Computed values

At the r2SCAN level, FePSe (space group P21/c) shows an E_f of -0.27 eV atom⁻¹.

At the r2SCAN level, Zn5SeTe4 (space group Cm) shows a unit cell dimension a of 14.12 Å, a b lattice parameter of 4.267 Å, a unit-cell edge length c of 10.43 Å, a density of 5.571 g/cm3, an average nearest-neighbour interatomic distance of 2.573 Å and a lattice parameter β (conventional cell) of 119.6 degrees.